Ba2Y2Ag2S2Te3Se (Cm, no. 8); PBEsol; electron band mass 0.49 m_e
Lu3ScS4F4 (I4mm, no. 107); r²SCAN; electron band mass 0.45 m_e
CaTaNbO6 (Cm, no. 8); r2SCAN+rVV10 (remark: doubtful); electron band mass 1.51 m_e
Rb2SeI6 (Fm-3m, no. 225); PBEsol; electron band mass 0.18 m_e